| compound | space group | system | functional | typical distance from Ir to the nearest Ir [Å] | typical distance from Ir to the nearest Al [Å] | typical distance from Al to the nearest Al [Å] |
|---|---|---|---|---|---|---|
| IrAl | Pm-3m | randomly placed Al atoms on Ir sites, 2.8 per 100 lattice sites, or 6% of the Ir sites | PBEsol | 2.98 | 2.58 | 2.94 |